Calculated properties

formula  space group  system  theory  remark  result
BAl2PAs2  Immm  -  r2SCAN  -  volume 16 Å³ per atom
MgCdZnWO₆  R3  -  PBEsol+U  -  mean electronic relative permittivity 5.076; long-wavelength refractive index (mean over directions) 2.253; birefringence (extraordinary less ordinary index) -0.037
Sr₂Cu₂CdO₂Se₂  I4/mmm  -  HSE06  -  elastic Debye temperature 296.2 K
MgTi₂Cr  P4/mmm  -  optB88-vdW  -  calculated band gap 0.0 eV
Si₄GeSn₃  Cmm2  (001) plane strained biaxially by +3%  GFN1-xTB (tight binding)  -  lowest optical phonon at the zone centre (negative if imaginary) 20.45 cm⁻¹
Tl₄Cu₃AgS₄  I4̄2m  -  WC  doubtful: it includes the strain energy of another functional's geometry  formation energy -0.2 eV per atom
LaV2Si2C  P4/mmm  -  PBEsol+DMFT  -  largest lasting moment of a d shell in the paramagnet 0.342 μB; largest instantaneous moment of a d shell 1.826 μB; mass enhancement of the quasiparticles 1.363
In₂Al₂P₃Bi  Amm2  -  r2SCAN  -  mean electron effective mass 0.11 electron masses
full-Heusler MnRu₂Sn  -  -  r2SCAN  not the ground state  net magnetic moment 0.8 μB per atom
In₅GaP₄As₂  P1  -  PBEsol  -  highest zone-centre vibration of the computed cell 329.7 cm⁻¹; energy of mixing from Ga3P2As and In3P2As in the C222 structure 8.722 meV/atom; hole mass (harmonic mean over directions) 0.075 m_e
L21-TiNi₂Al  -  -  r2SCAN  -  density of states within about 0.2 eV of the Fermi level 0.819 states/eV per atom; mean Fermi velocity 3.233 10⁵ m/s
SrTiPt₂Al  I4̄m2  -  r2SCAN  -  volume 20 Å³ per atom
RhCo5  P4/mmm  -  PBEsol+DMFT  -  largest lasting moment of a d shell in the paramagnet 0.914 μB; largest instantaneous moment of a d shell 1.675 μB; mass enhancement of the quasiparticles 2.454
Sr₂Ga₂Al  Immm  -  PBEsol  without LO-TO splitting  highest zone-center phonon frequency 336 cm⁻¹
Hf₃In₃Al₂  P6̄2m  -  r²SCAN+SOC  -  volume 20 Å³ per atom
La₃YSc₂Se₃S₃  Cm  -  r²SCAN+SOC  -  density of states within about 0.4 eV of the Fermi level 0.472 states/eV per atom
Al₇P₄As₃  R3  -  r2SCAN  -  hole mass (harmonic mean over directions) 0.327 m_e; highest zone-centre vibration of the computed cell 429.9 cm⁻¹
Sr4Mg4Si3Ge  Pm  -  mBJ  -  mean electron effective mass 0.46 electron masses
La₃Au₃SbP₂H₃  R3  -  PET-OMAD-S (machine-learned potential)  -  bulk modulus 81 GPa
CsRbHCl  R3m  +1.6% biaxial strain in the (0001) plane, other dimensions held  TPSS  -  calculated band gap 3.8 eV
SnGeS₃  R3̄  -  LDA  -  bulk modulus 46 GPa
Ga5Si  P-62m  -  rev-vdW-DF2  -  density of states within about 0.2 eV of the Fermi level 0.428 states/eV per atom
SrPbCu2As2  P-3m1  -  PET-OMat-S (machine-learned potential)  without LO-TO splitting  highest zone-center phonon frequency 196 cm⁻¹
RbLiWO₄  I4̄  [001] axis strained uniaxially by -1.2%  PET-OMAD-S (machine-learned potential)  -  volume 18 Å³ per atom